Calculated properties

Crystal  Space group  System  Method  Result
triclinic BaSbSe2F  No. 2  -  DD-RSH-CAM with spin-orbit coupling  theoretical excess of the least direct gap over the band gap by DD-RSH-CAM 0.24 eV
cubic BiTc2Ti  No. 225  spin-orbit: if heavy  the Boltzmann equation for a metal (r2SCAN, scaled by Ziman's formula, with PBEsol's spin-orbit correction)  phonon-limited resistivity at 77 K by Ziman's formula in r2SCAN, with any correction for spin-orbit coupling 2.29 μΩ cm
tetragonal Pd2PbO4  No. 88  -  DFT-r2SCAN  density 9.40 g/cm³; energy above competing phases 1 meV/atom; cohesive energy 4.00 eV/atom; states at Fermi level 0.45 per eV per atom
L12 Pd3Ti  No. 221  -  DFT-r2SCAN  resistivity at 300 K of a square wire 8 nm wide in r2SCAN, with any correction for spin-orbit coupling 53.5 μΩ cm; Drude lifetime of the electrons at 300 K in r2SCAN, with any correction for spin-orbit coupling 53.1 fs; phonon-limited resistivity at 77 K by Ziman's formula 1.78 μΩ cm; plasma energy in r2SCAN, with any correction for spin-orbit coupling 2.68 eV; rise of the phonon-limited resistivity with temperature at 300 K in r2SCAN, with any correction for spin-orbit coupling 0.368 % per K; ratio of the highest to the lowest resistivity by direction in r2SCAN, with any correction for spin-orbit coupling 1.00
half-Heusler BiPtSc  -  -  DFT-r2SCAN  volume 22.8 Å³/atom
trigonal CdMg2O3  No. 164  -  DFT-HSE06  theoretical least direct gap 3.83 eV; theoretical band gap with spin-orbit coupling 3.67 eV; density 5.49 g/cm³; energy above competing phases 55 meV/atom
wurtz-stannite CdLi2GeO4  -  -  r2SCAN+rVV10, without spin-orbit coupling, over all directions  mean electron effective mass 0.37 m_e
orthorhombic SnZrO4  No. 65  -  HSE06+D3  net magnetic moment 0.00 μB/atom
B2 InY  No. 221  -  DFT-r2SCAN  shear modulus 23 GPa; Young's modulus 62 GPa
orthorhombic ordered Mg0.75Zn0.25Se  No. 31  temperature: 300  Boltzmann equation in r2SCAN+rVV10  mean lattice thermal conductivity in r2SCAN with dispersion forces at 300 K 11.91 W/(m K); lattice thermal conductivity in its worst direction at 300 K by the Boltzmann equation in r2SCAN 11.52 W/(m K); ratio of the best direction's lattice thermal conductivity to the worst's at 300 K by the Boltzmann equation in r2SCAN 1.07; mean width of the phonons, as a share of their frequency, at 300 K by the Boltzmann equation in r2SCAN 0.81 %; share of the lattice thermal conductivity that is tunnelling between modes at 300 K by the Boltzmann equation in r2SCAN 1.07 %
monoclinic Zr3Sc2N4  No. 12  -  DFT-r2SCAN  logarithmic mean energy of the phonons that couple in r2SCAN 32.2 meV; London penetration depth without defects in r2SCAN 57 nm; coherence length without defects in r2SCAN 180 nm; spread of the superconducting gap over the Fermi surface in r2SCAN 62 %; product of λ and the phonons' mean square energy in r2SCAN 856 meV²
Au2GeO3  Cmc21  -  DFT-r2SCAN  density 8.54 g/cm³; energy above competing phases 262 meV/atom; cohesive energy 3.89 eV/atom